DFT results

BaV₆O₁₁ (barium vanadium oxide) (P6₃/mmc, hexagonal) by DFT (r2SCAN) → net moment 0.56 μB/atom